Computed values

crystal; symmetry; system; method; remark; result
tetragonal MgZrGa₂; P4/mmm; -; DFT-PBEsol; -; "single-crystal elastic constant C13 61.11 GPa; single-crystal elastic constant C33 183.6 GPa; single-crystal elastic constant C44 67.26 GPa; unscreened plasma energy averaged over polarisation directions 5.473 eV; intraband plasma energy for polarisation parallel to the basal plane 5.287 eV; bare c-axis plasma frequency ω_p,c 5.828 eV"
Zr3FeO; Pm-3m; on the lattice of Zr3TiO; DFT-PBEsol; without LO-TO splitting; highest optical phonon frequency at Γ 518 cm^-1
9R-barium ruthenium trioxide; -; +5.4% [1-100]/[11-20] shear strain; DFT-PBEsol; -; wavenumber of the lowest-lying optical phonon at the Brillouin zone centre (negative if imaginary) 51.16 cm^-1
tetragonal La₄CoIr₃Ge₄; I-42m; -; DFT-PBEsol; -; volume per atom 21.0 Å3/atom
monoclinic MgAg₂SiSSe₃; Cm; -; DFT-HSE06; -; "cell length a 8.013 Å; lattice constant b 8.118 Å; c lattice constant 7.202 Å; density ρ 4.563 g/cc; average nearest-neighbour interatomic distance 2.342 Å; conventional-cell β 123.4 degrees"
POFCl2; P21/c; -; HSE06+D3(BJ); without LO-TO splitting; highest optical phonon frequency at Γ 1350 cm^-1
α-plumbous oxide; P4/nmm; under uniaxial strain of +3% in the [001] direction, other dimensions fixed; r2SCAN+rVV10; doubtful: the pseudopotential, basis or grid may have caused an error; "E(ε) − E(0) 0.554 meV per atom; uniaxial stress σ (positive in tension) 0.617 GPa"
TiSnO; P3m1; -; rVV10; -; "electronic density of states near the Fermi level (within about 0.2 eV) 0.536 states/eV per atom; avg. Fermi velocity v_F 3.728 10⁵ m/s"